First-principles data

| crystal | space group | theory | formation energy from the elements [eV per atom] | expt. |
|---|---|---|---|---|
| BaPdO₃ | P6₃/mmc | DFT (r2SCAN) | -1.6 | - |
| zinc monoxide | Pnma | DFT (r2SCAN) | -1.6 | ZnO (zincite, P63mc): formation enthalpy -348.28 kJ/mol, or -1.8048 eV/atom (298 K) |
| Mg₃Pd₁₂Sb | P4/mmm | DFT (r2SCAN) | -0.5 | - |
| ZrPd₅In₄ | P4/mmm | DFT (r2SCAN) | -0.6 | - |
| TlSrGaF₆ | P312 | DFT (r2SCAN) | -3.1 | - |
| BaAuSn₃ | I4mm | DFT (r2SCAN) | -0.6 | - |
| Rb₃Sc₃USe₈ | R3̄m | r2SCAN+rVV10 | -1.8 | - |
| CaSn₂P₂ | P6₃/mmc | r2SCAN+rVV10 | -0.6 | - |
| Nb2Fe3Al | P63/mmc | DFT (r2SCAN) | -0.2 | - |
| AgAlI₄ | I4̄ | r2SCAN+rVV10 | -0.6 | - |
| Cu₂Sb₂S₅ | C2/m | r2SCAN+rVV10 | -0.2 | - |
| ScPdSn | P6̄2c | DFT (r2SCAN) | -0.9 | - |